First-principles data

At the DD-PBE0 level, an O vacancy in amorphous InGaZnO4 of low density (4.75 g/cm³) (168-atom sample no. 6, Fermi level at the conduction band minimum, against ½O2) (remark: a learned potential made the glass; not checked against measurements) shows a sum of the lowest formation energy and the long-range migration barrier, charge +2 of 5.89 eV.